Calculated properties

HfAl2Ga in F222 by LDA -> cell volume per atom 16.3 Å³ per atom
Na2BeS2 in #15, point defect N_S, 1 of 12 replaced by HSE06 -> calculated largest Eg near the Fermi energy 2.326 eV, calculated occupied-unoccupied gap 2.326 eV, total spin moment ms of the cell 1 μB, maximum atom-resolved spin moment 0.534 μB
Hf3PdNi2Al3 in P-62m, (10-10) surface, 12.0 Å film by r2SCAN+rVV10 -> mean density of states in a window of roughly ±0.2 eV centred on EF 0.518 states/eV per atom
NbRhNi4 in #216 by PBEsol -> mean density of states in a window of roughly ±0.4 eV centred on EF 1.183 states/eV per atom
CaCrF5 in #15 by DD-RSH-CAM -> calculated largest Eg near the Fermi energy 10.72 eV, calculated occupied-unoccupied gap 10.72 eV, maximum atom-resolved spin moment 2.620 μB
FeCo4Pt5 in #47, (110) surface plane, 4.3 Å thick layer by PBEsol+DMFT -> largest local d moment surviving at long times in the paramagnet 2.965 μB, max. instantaneous d moment 3.091 μB
MnCoTe2 in #115, sheet, 1L by r2SCAN+rVV10 -> mean density of states in a window of roughly ±0.2 eV centred on EF 0.482 states/eV per atom, maximum atom-resolved spin moment 3.648 μB
HfSn3S3Se5 in #156 by r2SCAN+D3(BJ) -> lattice parameter along the a axis 3.749 Å, unit cell dimension c 24.49 Å
NbSnSe4 in C2/m, sheet, 1 layer by optB88-vdW -> cleavage energy 0.42 J/m2
IrGaO4 in #109, point defect V_Ir[0], calculated in a cell of 24 atoms by HSE06 (remark: doubtful: the average over energy may be far from the value at the Fermi level itself, and can even change the other way) -> mean density of states in a window of roughly ±0.4 eV centred on EF 0.197 states/eV per atom
ordered Mg0.5Zn0.5S in #122, (110) surface plane, 5.9 Å thick layer by r2SCAN+D4 -> ionization potential (IP) 6.31 eV
Sc2VC2 in C2/c, (010) surface, 9.7 Å film by HSE06 (remark: doubtful: it includes the strain energy of another functional's geometry) -> surface energy σ 2.27 J/m2
Zr5Ge3 in #193, point defect Cr_Ge, x_Cr = 16.7% by TM -> mean density of states in a window of roughly ±0.4 eV centred on EF 0.764 states/eV per atom
Mo3VSe7Te in P3m1, As substituting for Se (site 4 of 7), 1 in 21 by HSE06+D3(BJ) -> mean density of states in a window of roughly ±0.4 eV centred on EF 0.115 states/eV per atom, DOS spin polarization near EF 12.71 %, total spin moment ms of the cell 2.58 μB, maximum atom-resolved spin moment 1.094 μB
Hf2MnNi9 in #123, point defect Mn_Hf[0], calculated in a cell of 48 atoms by PBEsol -> avg. 1NN radial relaxation around the defect (+ outward, − inward) -0.056 Å, maximum host-atom displacement Δr_max 0.058 Å
Cr3Co5 in #65 by PET-OMat-S (machine-learned potential) -> incompressibility 216 GPa
NbMoSi in Pnma, (001) surface, 16.1 Å film by HSE06 -> WF 4.49 eV
Sr2HFCl2 in #115, point defect I_Cl, 1 of 16 replaced by PBEsol -> substitutional energy 1.46 eV
Heusler MgNi2In in Fm-3m, (110) surface, 4.3 Å film by r2SCAN -> mean density of states in a window of roughly ±0.2 eV centred on EF 0.581 states/eV per atom
NbNiGe in #139 by r2SCAN -> mean density of states in a window of roughly ±0.2 eV centred on EF 0.688 states/eV per atom
LaSi2TaO8 in #82 by HSE06 -> lattice parameter along the a axis 4.787 Å, unit cell dimension c 11.07 Å
ScCu2O4 in #88, point defect V_Cu[0], calculated in a cell of 28 atoms by r2SCAN+D3(BJ)-ATM -> mean density of states in a window of roughly ±0.4 eV centred on EF 0.207 states/eV per atom, DOS spin polarization near EF 29.63 %, total spin moment ms of the cell 0.901 μB, maximum atom-resolved spin moment 0.335 μB
perovskite LuGaO3 in Pnma, (001) surface, 10.3 Å film by TM -> calculated min. direct gap 2.575 eV
Sc3Zr in #12, point defect Ti_Sc (site 1 of 3), 1 of 24 replaced by r2SCAN+SOC (remark: doubtful: it includes the strain energy of another functional's geometry) -> substitutional energy 0.20 eV
HgTl2SnI4 in #12, point defect Sn_I[0] (4-fold site), calculated in a cell of 24 atoms by PBEsol (remark: doubtful: the moment doesn't fit the electron count, so bands are partly filled on this k-mesh) -> total spin moment ms of the cell 0.666 μB, maximum atom-resolved spin moment 0.157 μB
MoAlN2 in P3m1, (11-20) surface, 6.0 Å film by r2SCAN -> EA 3.42 eV
MgY2AlN in #123, point defect V_Y[0], pure-element reservoirs, 30-atom supercell by HSE06 (remark: doubtful: it includes the strain energy of another functional's geometry) -> defect formation energy 3.98 eV
YZnPS, sheet by HISS -> EA 4.81 eV
Rh3IrGe4 in Pm, neutral Ge-on-Ir antisite, 32-atom cell by vdW-DF-cx -> mean density of states in a window of roughly ±0.4 eV centred on EF 0.331 states/eV per atom
PbSn4Se5 in #12, (100) surface plane, 12.2 Å thick layer by r2SCAN (remark: doubtful: the cells may differ in a second way, such as a distortion that only some of them made, so their differences needn't come from the stated change) -> surface energy σ 0.17 J/m2
W3S7O2 in Cmmm by vdW-DF2 (remark: doubtful: it includes the strain energy of another functional's geometry) -> formation energy referenced to the P6/mmm phases of WO3 and WS3 187.7 meV/atom
InCu3O2 in #64, (110) surface plane, 9.2 Å thick layer by HSE06 -> calculated min. direct gap 1.291 eV